Computed values

compound & case & method & remark & N-Co-N bond angle [degrees] \\
\hline
gaseous Co(CO)2(NO)(NH3)⁻ & doublet, anion of: amminedicarbonyl(nitrosyl)cobalt & ωB97X-D3(BJ) & the ion is at best metastable & 85 \\